Computed values

compound & symmetry & case & theory & V/N [Å³ per atom] \\
\hline
VWN2 & Pmn21 & +3% biaxial strain in the (001) plane & PBEsol & 11.4 \\